Simulation summary

Hg7SeSTe5 in Cm was studied in r²SCAN, where its volumetric mass density equals 7.696 g cm⁻³, its average nearest-neighbor distance ⟨dNN⟩ equals 2.732 Å, its a equals 19.69 Å, its lattice parameter b equals 4.560 Å, its lattice constant c equals 11.14 Å and its ∠(a, c) of the conventional cell equals 111.7 degrees. Ag3Cu3In2 in Pmm2 was studied in PET-OMat-S (machine-learned potential) (remark: doubtful: it relaxed to a cell whose proportions differ from the given one's by over 8%), where its cell volume per atom equals 18.0 A^3/atom. BaSrCoMnO5 in Pmmm was studied in WC, where its E_f equals -2.23 eV per atom. Within GGA-PBEsol, a neutral vanadium vacancy in cubic V3Si (Si-rich limit, 32-atom supercell) is found to have an E_f of 1.69 eV. Within GGA-PBE, GeSiCSn in R3m is found to have a cell volume per atom of 19.0 A^3/atom. Within rev-vdW-DF2, WMoSSe3 in P3m1 is found to have an a of 3.268 Å and a lattice constant c of 25.78 Å. Within GFN1-xTB (tight binding), ordered NbS1.5Se0.5 in P-6m2 is found to have a density of states within about 0.4 eV of the Fermi energy of 1.025 states/eV per atom. Within rSCAN, ordered AlAs0.5P0.5 in P-4m2 is found to have an energy relative to the composition-weighted average of AlAs and AlP in their F-43m forms of 7.211 meV per atom. Experimentally, Ta2O5 (β, orthorhombic) has a formation enthalpy of -2047.3 kJ/mol, or -3.0313 eV/atom. Ta2O5 in Pbam was studied in GGA-PBEsol, where its E_f equals -2.81 eV per atom. Within optB88-vdW, the (11-20) face of GaBP2 in R3m (d_slab = 7.0 Å) (remark: doubtful: it includes the strain energy of another functional's geometry) is found to have a surface energy σ of 0.79 J m⁻². The (001) face of Ni3Al4 in C2/m (d_slab = 13.6 Å) was studied in GGA-PBEsol, where its workfunction equals 4.46 eV. The (001) face of PdNi4 in C2/m (d_slab = 10.6 Å) was studied in r²SCAN, where its workfunction equals 4.43 eV.